Simulation summary

Calculations on the zirconium–silicon complex (Zr_La–Si_La) in hexagonal lanthana (charge +1, spin 1/2, about Cs symmetry, nucleus: La with 7 O at 2.37 to 2.65 Å, 3.6 Å from the atom with the most spin, mean of 2 alike) with DFT-HSE06 (remark: hardly checked against measurements for such a metal; this charge is never the stable one; the isotropic part lacks core polarization) yield a ¹³⁹La Fermi contact hyperfine coupling of 2.45 MHz and an anisotropic ¹³⁹La hyperfine coupling constant b (A∥ = a + 2b) of 3.89 MHz.